TiSn3S4Se4 (C2/m, monoclinic) | revTPSS (remark: doubtful: it includes the strain energy of another functional's geometry) | E_form -0.60 eV/atom
WHfO4 (P21/c, monoclinic) | DFT (PBEsol) (remark: doubtful: the average over energy may be far from the value at the Fermi level itself, and can even change the other way) | average DOS within approximately ±0.4 eV of the Fermi level 0.563 states/eV per atom
Cd2STe (P3m1) | DFT (PBE) (remark: doubtful: the gap is so narrow that the bands may be crossed or inverted) | computed band gap 0.13 eV
CdLiBi (P4/nmm, tetragonal) | RPBE+D3 | E_form -0.29 eV/atom
SiC (P-6m2, hexagonal), under biaxial strain of +2.4% in the (0001) plane | r2SCAN+rVV10 | min. optical phonon freq. at Γ (imag. as negative) 62.87 cm⁻¹
ordered NiGe0.125Si0.875 (Cm, monoclinic), under biaxial strain of +1.6% in the (001) plane | r2SCAN meta-GGA | maximum first-shell Ge–neighbour separation r_max 2.706 Å | lattice strain perpendicular to the (001) planes -1.777 %
TaBiV2O10 (Pm, monoclinic) | HSE06 hybrid DFT | computed direct band gap 1.850 eV
ordered Sn0.6Si0.4 (Cm, monoclinic), -3% (001) biaxial strain, out-of-plane dimension fixed | r2SCAN meta-GGA | computed band gap 0.26 eV
HfZrSi2O8 (I-4m2, tetragonal), ε_[001] = +1%, uniaxial | DFT (PBE) | a 6.640 Å | unit-cell parameter c 6.077 Å | ρ_calc 5.626 g/cm3 | average nearest-neighbor distance 1.725 Å | shortest Hf–X distance (X in the first shell) 2.136 Å | maximum first-shell Hf–neighbour separation r_max 2.291 Å
GaB2P3 (P3m1, trigonal) | r2SCAN meta-GGA (remark: doubtful: it includes the strain energy of another functional's geometry) | E_form -0.26 eV/atom
TiSiC2 (R3m), +1.6% uniaxial strain along [0001], other dimensions held | HSE06+D3(BJ) | computed direct band gap 2.161 eV
HfGeO4 (Pmn21, orthorhombic), under biaxial strain of -0.8% in the (001) plane | DFT (PBEsol) | a 3.803 Å | unit-cell parameter b 6.099 Å | unit-cell parameter c 9.128 Å | ρ_calc 4.943 g/cm3 | average nearest-neighbor distance 1.827 Å | shortest Hf–X distance (X in the first shell) 1.913 Å